First-principles data

Ir at a Σ = 13 (510)[001] symmetric tilt GB in body-centred cubic Mo, interstitial site of lowest energy, 1 impurity atom per 0.76 nm² / r2SCAN (remark: this method missed its lab check) / segregation energy from substitutional solution in bulk molybdenum (negative when the solute is bound) -0.28 eV
In at the coincidence-site interface formed by Mo(110) and 3C-SiC(111) with Si termination, solute substitution for Mo at a distance of 3.1 Å from the interface plane, one solute per 0.84 nm², 6:5 surface-cell coincidence, 19.5° rotation, strain on SiC 2.3% and 0.2% / r2SCAN (remark: not checked against measurements; an idealized interface, with no sites tried inside the SiC) / segregation energy from substitutional solution in bulk molybdenum (negative when the solute is bound) -0.13 eV